formula & symmetry & case & functional & remark & result \\
\hline
CaMg2S3O12 & P63/m, hexagonal & p-type conduction & r²SCAN with spin–orbit coupling & The holes are so heavy that they may hop rather than move in bands, which the calculation assumes & thermoelectric power (TEP) at 300 K with doping of 1e+18 per cubic centimetre 811 uV/K; thermoelectric power (TEP) at 300 K with doping of 1e+19 per cubic centimetre 613 uV/K; thermoelectric power (TEP) at 300 K with doping of 1e+20 per cubic centimetre 414 uV/K; thermoelectric power (TEP) at 300 K with doping of 1e+21 per cubic centimetre 216 uV/K \\
Zn3Al2Te6 & R3 & electrons & r²SCAN with spin–orbit coupling & - & thermoelectric power (TEP) at 300 K with doping of 1e+18 per cubic centimetre -626 uV/K; thermoelectric power (TEP) at 300 K with doping of 1e+19 per cubic centimetre -430 uV/K; thermoelectric power (TEP) at 300 K with doping of 1e+20 per cubic centimetre -243 uV/K; thermoelectric power (TEP) at 300 K with doping of 1e+21 per cubic centimetre -81 uV/K \\
PdPbF4 & I4/mcm, tetragonal & conduction-band electrons & r²SCAN with spin–orbit coupling & The undoped crystal's own electrons and holes change the coefficient by 10 μV/K or more up to 10¹⁸ per cm³ at 900 K, and the second set's often at heavier doping and lower temperature too. Those values hang on the gap, and on giving electrons and holes the same relaxation time. r2SCAN usually makes a gap too narrow. HSE06 gives these bands a gap of 2.87 eV & thermoelectric power (TEP) at 300 K with doping of 1e+18 per cubic centimetre -512 uV/K; thermoelectric power (TEP) at 300 K with doping of 1e+19 per cubic centimetre -316 uV/K; thermoelectric power (TEP) at 300 K with doping of 1e+20 per cubic centimetre -140 uV/K; thermoelectric power (TEP) at 300 K with doping of 1e+21 per cubic centimetre -56 uV/K \\
InSbSe4 & P2/m, monoclinic & p-type conduction & HSE06 with spin–orbit coupling & - & thermoelectric power (TEP) at 300 K with doping of 1e+18 per cubic centimetre 24 uV/K; thermoelectric power (TEP) at 300 K with doping of 1e+19 per cubic centimetre 255 uV/K; thermoelectric power (TEP) at 300 K with doping of 1e+20 per cubic centimetre 135 uV/K; thermoelectric power (TEP) at 300 K with doping of 1e+21 per cubic centimetre 57 uV/K \\
MgAg2GeS4 & I-4, tetragonal & p-type conduction & HSE06 with spin–orbit coupling & - & thermoelectric power (TEP) at 300 K with doping of 1e+18 per cubic centimetre 701 uV/K; thermoelectric power (TEP) at 300 K with doping of 1e+19 per cubic centimetre 503 uV/K; thermoelectric power (TEP) at 300 K with doping of 1e+20 per cubic centimetre 313 uV/K; thermoelectric power (TEP) at 300 K with doping of 1e+21 per cubic centimetre 143 uV/K \\
PdPrKO3 & C2/m, monoclinic & conduction-band electrons & r²SCAN with spin–orbit coupling & The undoped crystal's own electrons and holes change the coefficient by 10 μV/K or more up to 10¹⁸ per cm³ at 600 K and up to 10¹⁹ at 900 K, and the second set's often at heavier doping and lower temperature too. Those values hang on the gap, and on giving electrons and holes the same relaxation time. r2SCAN usually makes a gap too narrow. In the DFT code and without spin-orbit coupling, HSE06 gives these bands a gap of 2.33 eV & thermoelectric power (TEP) at 300 K with doping of 1e+18 per cubic centimetre -605 uV/K; thermoelectric power (TEP) at 300 K with doping of 1e+19 per cubic centimetre -407 uV/K; thermoelectric power (TEP) at 300 K with doping of 1e+20 per cubic centimetre -214 uV/K; thermoelectric power (TEP) at 300 K with doping of 1e+21 per cubic centimetre -47 uV/K \\
TiAs2O7 & C2/c, monoclinic & p-type conduction & HSE06 with spin–orbit coupling & - & thermoelectric power (TEP) at 300 K with doping of 1e+18 per cubic centimetre 679 uV/K; thermoelectric power (TEP) at 300 K with doping of 1e+19 per cubic centimetre 481 uV/K; thermoelectric power (TEP) at 300 K with doping of 1e+20 per cubic centimetre 285 uV/K; thermoelectric power (TEP) at 300 K with doping of 1e+21 per cubic centimetre 112 uV/K \\
D022 Ga3Ta & - & p-type conduction & r²SCAN with spin–orbit coupling & The undoped crystal's own electrons and holes change the coefficient by 10 μV/K or more up to 10²¹ per cm³ at 300 K, up to 10²¹ at 600 K and up to 10²¹ at 900 K, and the second set's often at heavier doping and lower temperature too. Those values, of which some even have their sign reversed, hang on the overlap, and on giving electrons and holes the same relaxation time. HSE06 gives these bands no gap & thermoelectric power (TEP) at 300 K with doping of 1e+18 per cubic centimetre -16 uV/K; thermoelectric power (TEP) at 300 K with doping of 1e+19 per cubic centimetre -16 uV/K; thermoelectric power (TEP) at 300 K with doping of 1e+20 per cubic centimetre -12 uV/K; thermoelectric power (TEP) at 300 K with doping of 1e+21 per cubic centimetre 15 uV/K \\
BaIn2P4O14 & C2/c, monoclinic & conduction-band electrons & HSE06 with spin–orbit coupling & - & thermoelectric power (TEP) at 300 K with doping of 1e+18 per cubic centimetre -404 uV/K; thermoelectric power (TEP) at 300 K with doping of 1e+19 per cubic centimetre -213 uV/K; thermoelectric power (TEP) at 300 K with doping of 1e+20 per cubic centimetre -68 uV/K \\
Ga7Cs & R-3m, rhombohedral & conduction-band electrons & HSE06 with spin–orbit coupling & - & thermoelectric power (TEP) at 300 K with doping of 1e+18 per cubic centimetre -31 uV/K; thermoelectric power (TEP) at 300 K with doping of 1e+19 per cubic centimetre -31 uV/K; thermoelectric power (TEP) at 300 K with doping of 1e+20 per cubic centimetre -29 uV/K; thermoelectric power (TEP) at 300 K with doping of 1e+21 per cubic centimetre -11 uV/K \\
Cs2SiS3 & C2/m & electrons & r²SCAN with spin–orbit coupling & - & thermoelectric power (TEP) at 300 K with doping of 1e+18 per cubic centimetre -571 uV/K; thermoelectric power (TEP) at 300 K with doping of 1e+19 per cubic centimetre -373 uV/K; thermoelectric power (TEP) at 300 K with doping of 1e+20 per cubic centimetre -182 uV/K; thermoelectric power (TEP) at 300 K with doping of 1e+21 per cubic centimetre -39 uV/K \\
Al2S3 & I41/amd, tetragonal & conduction-band electrons & HSE06 with spin–orbit coupling & - & thermoelectric power (TEP) at 300 K with doping of 1e+18 per cubic centimetre -391 uV/K; thermoelectric power (TEP) at 300 K with doping of 1e+19 per cubic centimetre -207 uV/K; thermoelectric power (TEP) at 300 K with doping of 1e+20 per cubic centimetre -96 uV/K; thermoelectric power (TEP) at 300 K with doping of 1e+21 per cubic centimetre -25 uV/K \\
Mg3WN4 & Pmn21 & holes & HSE06 with spin–orbit coupling & - & thermoelectric power (TEP) at 300 K with doping of 1e+18 per cubic centimetre 682 uV/K; thermoelectric power (TEP) at 300 K with doping of 1e+19 per cubic centimetre 484 uV/K; thermoelectric power (TEP) at 300 K with doping of 1e+20 per cubic centimetre 291 uV/K; thermoelectric power (TEP) at 300 K with doping of 1e+21 per cubic centimetre 132 uV/K \\
FeSi-type GaPd & - & p-type conduction & HSE06 with spin–orbit coupling & - & thermoelectric power (TEP) at 300 K with doping of 1e+18 per cubic centimetre 8 uV/K; thermoelectric power (TEP) at 300 K with doping of 1e+19 per cubic centimetre 8 uV/K; thermoelectric power (TEP) at 300 K with doping of 1e+20 per cubic centimetre 9 uV/K; thermoelectric power (TEP) at 300 K with doping of 1e+21 per cubic centimetre 9 uV/K \\
Y3AlO6 & R-3 & holes & HSE06 with spin–orbit coupling & - & thermoelectric power (TEP) at 300 K with doping of 1e+18 per cubic centimetre 696 uV/K; thermoelectric power (TEP) at 300 K with doping of 1e+19 per cubic centimetre 497 uV/K; thermoelectric power (TEP) at 300 K with doping of 1e+20 per cubic centimetre 300 uV/K; thermoelectric power (TEP) at 300 K with doping of 1e+21 per cubic centimetre 113 uV/K \\
Sc2P3N7 & P-421m, tetragonal & p-type conduction & HSE06 with spin–orbit coupling & - & thermoelectric power (TEP) at 300 K with doping of 1e+18 per cubic centimetre 651 uV/K; thermoelectric power (TEP) at 300 K with doping of 1e+19 per cubic centimetre 453 uV/K; thermoelectric power (TEP) at 300 K with doping of 1e+20 per cubic centimetre 257 uV/K; thermoelectric power (TEP) at 300 K with doping of 1e+21 per cubic centimetre 95 uV/K \\
SiTe & Cm, monoclinic & conduction-band electrons & r²SCAN with spin–orbit coupling & The undoped crystal's own electrons and holes change the coefficient by 10 μV/K or more up to 10¹⁸ per cm³ at 600 K and up to 10¹⁹ at 900 K, and the second set's often at heavier doping and lower temperature too. Those values hang on the gap, and on giving electrons and holes the same relaxation time. r2SCAN usually makes a gap too narrow. HSE06 gives these bands a gap of 0.92 eV & thermoelectric power (TEP) at 300 K with doping of 1e+18 per cubic centimetre -485 uV/K; thermoelectric power (TEP) at 300 K with doping of 1e+19 per cubic centimetre -297 uV/K; thermoelectric power (TEP) at 300 K with doping of 1e+20 per cubic centimetre -149 uV/K; thermoelectric power (TEP) at 300 K with doping of 1e+21 per cubic centimetre -42 uV/K \\
Ba2GeSe4 & P21/m, monoclinic & p-type conduction & r²SCAN with spin–orbit coupling & - & thermoelectric power (TEP) at 300 K with doping of 1e+18 per cubic centimetre 505 uV/K; thermoelectric power (TEP) at 300 K with doping of 1e+19 per cubic centimetre 311 uV/K; thermoelectric power (TEP) at 300 K with doping of 1e+20 per cubic centimetre 140 uV/K; thermoelectric power (TEP) at 300 K with doping of 1e+21 per cubic centimetre 31 uV/K \\
Ca(OH)2 & P-3m1 & holes & HSE06 with spin–orbit coupling & - & thermoelectric power (TEP) at 300 K with doping of 1e+18 per cubic centimetre 686 uV/K; thermoelectric power (TEP) at 300 K with doping of 1e+19 per cubic centimetre 488 uV/K; thermoelectric power (TEP) at 300 K with doping of 1e+20 per cubic centimetre 294 uV/K; thermoelectric power (TEP) at 300 K with doping of 1e+21 per cubic centimetre 120 uV/K \\
Ag4SrSb2 & R-3m, rhombohedral & p-type conduction & r²SCAN with spin–orbit coupling & The undoped crystal's own electrons and holes change the coefficient by 10 μV/K or more up to 10²¹ per cm³ at 300 K, up to 10²¹ at 600 K and up to 10²¹ at 900 K, and the second set's often at heavier doping and lower temperature too. Those values, of which some even have their sign reversed, hang on the overlap, and on giving electrons and holes the same relaxation time. r2SCAN can close a real gap. HSE06 gives these bands no gap & thermoelectric power (TEP) at 300 K with doping of 1e+18 per cubic centimetre -10 uV/K; thermoelectric power (TEP) at 300 K with doping of 1e+19 per cubic centimetre -10 uV/K; thermoelectric power (TEP) at 300 K with doping of 1e+20 per cubic centimetre -10 uV/K; thermoelectric power (TEP) at 300 K with doping of 1e+21 per cubic centimetre 1 uV/K \\
Cd2Ge2As3P & C2, monoclinic & conduction-band electrons & HSE06 with spin–orbit coupling & - & thermoelectric power (TEP) at 300 K with doping of 1e+18 per cubic centimetre -152 uV/K; thermoelectric power (TEP) at 300 K with doping of 1e+19 per cubic centimetre -46 uV/K \\
Ga5PtLa3O14 & P321, trigonal & p-type conduction & HSE06 with spin–orbit coupling & The holes are so heavy that they may hop rather than move in bands, which the calculation assumes & thermoelectric power (TEP) at 300 K with doping of 1e+18 per cubic centimetre 734 uV/K; thermoelectric power (TEP) at 300 K with doping of 1e+19 per cubic centimetre 536 uV/K; thermoelectric power (TEP) at 300 K with doping of 1e+20 per cubic centimetre 338 uV/K; thermoelectric power (TEP) at 300 K with doping of 1e+21 per cubic centimetre 135 uV/K \\
Zn2MgSe3 & Cc, monoclinic & conduction-band electrons & r²SCAN with spin–orbit coupling & - & thermoelectric power (TEP) at 300 K with doping of 1e+18 per cubic centimetre -262 uV/K; thermoelectric power (TEP) at 300 K with doping of 1e+19 per cubic centimetre -99 uV/K; thermoelectric power (TEP) at 300 K with doping of 1e+20 per cubic centimetre -26 uV/K \\
zinc blende MgS & - & p-type conduction & HSE06 with spin–orbit coupling & - & thermoelectric power (TEP) at 300 K with doping of 1e+18 per cubic centimetre 686 uV/K; thermoelectric power (TEP) at 300 K with doping of 1e+19 per cubic centimetre 488 uV/K; thermoelectric power (TEP) at 300 K with doping of 1e+20 per cubic centimetre 295 uV/K; thermoelectric power (TEP) at 300 K with doping of 1e+21 per cubic centimetre 132 uV/K \\